1. tetragonal MgBeSe$_2$ (I$\bar{4}$2d): HSE06 hybrid DFT calculated band gap 3.62 eV
2. orthorhombic Sc$_2$Si$_2$O$_7$ (Pnma): r²SCAN+rVV10 calculated band gap 5.00 eV
3. MoO3 (P63/m): HSE06 hybrid DFT calculated band gap 4.32 eV [lab value: MoO3 (Pnma): band gap 2.9 eV (crystalline)]
4. hexagonal Pb$_2$Be$_4$O$_7$ (P6$_3$mc): HSE06 hybrid DFT calculated band gap 3.73 eV